Calculated properties

a-GaZnO (Ga:Zn = 5:1), Ga atom (bonded to 4 O at 1.81 to 1.86 Å) (the 2nd highest in coupling of 3 such), quenched sample no. 8, free of defects by r2SCAN (remark: such values missed their lab check; a learned potential made the glass) -> ⁷¹Ga C_Q 10.0 MHz, EFG asymmetry parameter η 0.40
gas-phase ligand exchange Ru(Me-amd)2(CO)2 + AlCl3 → Ru(Me-amd)Cl(CO)2 + Al(Me-amd)Cl2, Me-amd: N,N'-dimethylacetamidinate by transition-state theory with Eckart tunneling on r2SCAN-D4//ωB97X-D3(BJ) (remark: not checked against measurements; in ωB97M-V at 300 °C it's limited by collisions, so only an upper bound; overstated, as the saddle lies below the reactants; the pair may be trapped as a complex) -> common logarithm of the high-pressure limiting rate coefficient in cm³ molecule⁻¹ s⁻¹ at 100 °C -9.6, common logarithm of the high-pressure limiting rate coefficient in cm³ molecule⁻¹ s⁻¹ at 200 °C -9.6, common logarithm of the high-pressure limiting rate coefficient in cm³ molecule⁻¹ s⁻¹ at 300 °C -9.6, common logarithm of the high-pressure limiting rate coefficient in cm³ molecule⁻¹ s⁻¹ at 400 °C -9.5
amorphous In2O3, In atom (bonded to 6 O; 2.84 Å from the defect) at interstitial H (charge -1; as H on metal; nearest metals In at 1.9 Å, In at 2.0 Å, In at 2.8 Å, In at 3.3 Å and In at 3.6 Å) by HSE06 on r2SCAN geometries (remark: such values missed their lab check, which had only other elements; a learned potential made the glass; usually not the lowest form at this charge) -> C_Q (e²qQ/h) of ¹¹⁵In -274 MHz
α-cristobalite SiO2(101) with 4.9 single silanols per nm², reaction O-SiH(NMe2)2* + tBuOH → O-SiH(NMe2)(OtBu)* + HNMe2 (co-reactant's ligand exchange; following O-H* + SiH(NMe2)3 → O-SiH(NMe2)2* + HNMe2; the grafted Si is bonded to one O of the surface), 1.63 nm² cell by HSE06-D3(BJ)//r2SCAN+rVV10 (remark: r2SCAN+rVV10 missed its lab check on barriers; a higher saddle may lie on the way) -> transition-state energy above the adsorbed reactants 1.36 eV, energy of the transition state with respect to the infinitely separated reactants 0.48 eV, activation barrier for the reverse reaction, starting from the adsorbed products 1.28 eV, overall activation energy (maximum energy increase from any state to any later state, including desorption) 1.36 eV
fully H-passivated, Si-terminated 4H-SiC(0001), one H per top Si, recoil ejection of SiH from the surface, kick 50° from the outward normal at a random open azimuth to the group SiH as a whole, which has 3 Si-C bonds to the surface and whose Si lies 1.49 Å below the highest atom, 0.98 nm² cell at 0 K, one trajectory after a recoil of 14.91 eV by r2SCAN molecular dynamics -> Ek of SiH normal to the surface (t = 105.82 fs) 0.27 eV, Ek of SiH normal to the surface (t = 150.53 fs) 0.14 eV, Ek of SiH normal to the surface (t = 213.66 fs) 0.08 eV
thermal MoF5/Si2H6 ALD of MoSi2 on tetragonal MoSi2(110) with Mo/Si termination, doses: 10 Pa for 2 s then 100 Pa for 10 s, with 5 s purges by a mean-field microkinetic model on r2SCAN+rVV10//rev-vdW-DF2 (worse than guessing on published processes) (remark: this model missed its lab check; growth from the precursor alone may be false; some by-products' volatility is assumed; self-limited growth; the outcome rests on a by-product's vapour pressure, which is very unsure) -> net Mo growth per cycle at 200 °C 4.6 atoms/nm², net Si growth per cycle at 200 °C 9.2 atoms/nm²
amorphous In-Ga oxide (In:Ga = 1:5), Ga atom (bonded to 4 O; 3.84 Å from the defect) at interstitial H (charge +1; as a hydroxyl; nearest metals Ga at 2.5 Å, Ga at 2.6 Å, In at 2.7 Å, Ga at 3.2 Å and Ga at 3.4 Å) by r2SCAN (remark: such values missed their lab check; a learned potential made the glass; includes a lasting rearrangement of the glass) -> ⁷¹Ga C_Q -14.3 MHz, EFG asymmetry parameter η 0.66
single W adatom on the Cu_0.75Ag_0.25 top layer of Cu(100) by transition-state theory on RPBE with r2SCAN+rVV10's prefactor (remark: not checked against measurements; the adatom is metastable, as it's lower once it enters or rearranges the surface; the added element's arrangement is assumed; the prefactor is assumed, and may be tenfold off) -> Γex per path for adatom exchange with a surface atom at 25 °C 1.3e+08 s⁻¹, Γex per path for adatom exchange with a surface atom at 100 °C 9.8e+08 s⁻¹, Γex per path for adatom exchange with a surface atom at 250 °C 1e+10 s⁻¹, Γex per path for adatom exchange with a surface atom at 400 °C 3.7e+10 s⁻¹
monoclinic hafnium oxide (P21/c, monoclinic), complex formed by niobium on the hafnium site and the oxygen vacancy (NbHf–VO), charge -2, spin 1/2, on the O site with 4 Hf at a mean 2.20 Å, about C1 symmetry, nucleus: Nb with 6 O at 2.08 to 2.36 Å, part of the defect and with the most spin by HSE06 (remark: transition-metal guests' couplings missed their lab check; much of the isotropic part may be the PAW potential's error; the PAW potential put a test molecule's isotropic part far off; the orbital term is left out, and may be large) -> ⁹³Nb principal hyperfine coupling constant of smallest magnitude -104 MHz, ⁹³Nb HFC principal value (middle in magnitude) -147 MHz, ⁹³Nb principal hyperfine coupling constant of largest magnitude -337 MHz, core-polarization contribution to the ⁹³Nb isotropic hyperfine coupling constant -43.2 MHz
SnS2 (tin disulfide) (P-3m1, trigonal), 1T, tension along [10-10], other stresses relaxed by r2SCAN+rVV10 -> gap between the layers (at 12.5% tensile strain) 2.855 Å
amorphous InGaZnO_x (In/Ga/Zn molar ratio 2/1/2), O atom (bonded to 2 In, 1 Ga and 1 Zn; 2.96 Å from the defect) at interstitial H (charge +1; as a hydroxyl; nearest metals In at 2.5 Å, In at 2.5 Å, In at 2.7 Å, Zn at 3.0 Å and In at 3.3 Å) by HSE06 on r2SCAN geometries (remark: such values missed their lab check; a learned potential made the glass) -> ¹⁷O quadrupolar coupling constant C_Q 3.85 MHz
transition state for diffusion of N into the Al-terminated γ-TiAl(110) surface, indices of the four-atom cell, 1.5 N atoms/nm², between its most stable site on the surface and that up to 2.15 Å deep by rev-vdW-DF2 -> largest host-lattice atomic displacement u_max 0.52 angstrom, host strain energy E_strain 0.84 eV
C-doped Pca2₁ ZrO2 with C substituting on 1.56% of the anion sublattice and compensating O vacancies on 1.56% of O sites, fully relaxed Zr32CO62 supercell, single-domain, x_1 along the long axis and x_3 along P, with P referenced to fluorite by HSE06 (remark: not checked against measurements) -> piezoelectric tensor component d33 -0.7 pm/V, piezoelectric tensor component d31 -3.5 pm/V, piezoelectric tensor component d32 -2.2 pm/V, piezoelectric tensor component d15 -2.6 pm/V, piezoelectric tensor component d24 9.7 pm/V, thin-film piezoelectric coefficient d33,f along c, substrate-clamped -2.27 pm/V
amorphous InGaZnO_x (In/Ga/Zn molar ratio 1/2/1), Ga atom (with a share of the trapped electrons; neighbours O at 1.85, 1.88 and 1.89 Å; nearest metal Ga at 2.47 Å; 1.59 Å from the defect) at an O vacancy (charge 0; the missing O was bonded to 1 In and 2 Ga; nearest metals Ga at 1.6 Å, Ga at 1.6 Å, In at 2.9 Å, Ga at 3.1 Å and Zn at 3.1 Å) by LAK on r2SCAN geometries (remark: such values missed their lab check; a learned potential made the glass) -> ⁷¹Ga C_Q -16.4 MHz, EFG asymmetry parameter η 0.18
tetragonal lead titanate, niobium on the lead site (NbPb) by HSE06 -> dNN(Nb–O) at q = +3 2.01 angstrom, magnitude of the Nb displacement from its lattice site for defect charge +3 0.35 angstrom, dNN(Nb–O) at q = +2 2.10 angstrom, magnitude of the Nb displacement from its lattice site for defect charge +2 0.29 angstrom, dNN(Nb–O) at q = +1 2.10 angstrom, magnitude of the Nb displacement from its lattice site for defect charge +1 0.33 angstrom
TiSi2 (titanium disilicide) (Cmcm, orthorhombic), C49-type, a < c < b, tensile loading in the [100] direction, all other stress components zero by PBEsol (remark: the same calculation in r2SCAN missed its lab check; in r2SCAN an instability sets in before the peak) -> ideal tensile strength (first maximum of the true stress) 22.1 GPa